Computed values

| Crystal | Case | Functional | Remark | Result |
|---|---|---|---|---|
| Si–C bond cleavage in SiF3-CH(SiH3)2 (SiC or SiCO cluster model) via acid hydrolysis with H3O⁺ in water | associative pathway, 3 additional explicit waters, etchant concentration 1 mol/L | r2SCAN-D4/SMD//B3LYP-D4 | this method missed its lab check; probably too high, as the hydronium must stay beside the bond | Gibbs energy of the reactant complex relative to the separated reactants (25 °C) 34.5 kJ/mol; Gibbs energy of the first transition state relative to the separated reactants (Si-O forms and 2 H transfers, 25 °C) 74.6 kJ/mol; Gibbs energy of the intermediate relative to the separated reactants (adduct, 25 °C) 69.2 kJ/mol; Gibbs energy of the second transition state relative to the separated reactants (Si-O forms, Si-C breaks and H transfer, 25 °C) 173.7 kJ/mol; Gibbs energy of the product complex relative to the separated reactants (25 °C) -28.5 kJ/mol |
| hydrolytic cleavage of Ge–H by liquid water in the GeH(SiH3)2–H cluster representing SiGe | model with 3 extra explicit waters, reacting directly in pure water without forming an adduct | ωB97M-V/C-PCM//B3LYP-D4 | this method missed its lab check | Gibbs energy of the reactant complex relative to the separated reactants (25 °C) 27.6 kJ/mol; Gibbs energy of the transition state relative to the separated reactants (Ge-O forms, Ge-H breaks and 4 H transfers, 25 °C) 200.5 kJ/mol; Gibbs energy of the product complex relative to the separated reactants (25 °C) 32.9 kJ/mol |
| H3PO4-mediated Si–N bond cleavage in the Si(NH2)3-NHSiF3 cluster model of SiN_x in water | associative pathway, 3 additional explicit waters, etchant concentration 1 mol/L | LC-ωPBE-D3(BJ)/SMD//B3LYP-D4 | this method missed its lab check | Gibbs energy of the reactant complex relative to the separated reactants (25 °C) -8.8 kJ/mol; Gibbs energy of the first transition state relative to the separated reactants (Si-O forms, 25 °C) 19.4 kJ/mol; Gibbs energy of the first intermediate relative to the separated reactants (adduct, 25 °C) 16.5 kJ/mol; Gibbs energy of the second transition state relative to the separated reactants (3 H transfers, 25 °C) 13.5 kJ/mol; Gibbs energy of the second intermediate relative to the separated reactants (adduct, 25 °C) -48.8 kJ/mol; Gibbs energy of the third transition state relative to the separated reactants (H transfer, 25 °C) 12.1 kJ/mol |
| Si-N bond-breaking step in wet etching of hydrogen-rich nitride or polysilazane by aqueous OH⁻ (cluster model SiH(NH2)2-NHSiH3) | associative pathway, 3 additional explicit waters, etchant concentration 1 mol/L | r2SCAN-D4/SMD//B3LYP-D4 | this method missed its lab check | Gibbs energy of the reactant complex relative to the separated reactants (25 °C) 24.1 kJ/mol; Gibbs energy of the first transition state relative to the separated reactants (Si-O forms, 25 °C) 51.5 kJ/mol; Gibbs energy of the first intermediate relative to the separated reactants (adduct, 25 °C) 15.9 kJ/mol; Gibbs energy of the second transition state relative to the separated reactants (H transfer, 25 °C) 45.2 kJ/mol; Gibbs energy of the second intermediate relative to the separated reactants (adduct, 25 °C) 38.6 kJ/mol; Gibbs energy of the third transition state relative to the separated reactants (Si-N breaks, 25 °C) 45.2 kJ/mol |